We ran HSE on an In-on-Ge substitution (site 3 of 3) in Ca$_5$Ge$_3$O [Fmmm] (1 of 12 replaced) (remark: doubtful: it includes the strain energy of another functional's geometry) and found that its substitution energy is 0.42 eV.
When Li substituting for Cd in CdHgSeTe [R3m] (25% Li) is calculated with r²SCAN, the lattice parameter a is 4.434 Å, the c-axis length is 22.06 Å, the average bond length at the dopant site (4 nearest neighbors) is 2.634 Å and the volumetric strain based on volume per atom is -3.129 %.